[ωB97M-V//ωB97X-D3(BJ)] gas-phase dissociative ionization e⁻ + C3F8 → i-C3F7⁺ + F + 2 e⁻, parent molecule: octafluoropropane: thermochemical reaction threshold ΔE(0 K) = 14.92 eV